DFT results

In the lab, AgGaS2 (I-42d) shows a formation enthalpy of -302.8 kJ/mol (298 K, EMF). With r2SCAN, we obtain for chalcopyrite AgGaS₂ (I-42d) a formation energy from the elements of -0.6 eV atom⁻¹.
Calculations on CsP₅ (Imm2) with r2SCAN yield a cell volume per atom of 35 Å³ per atom.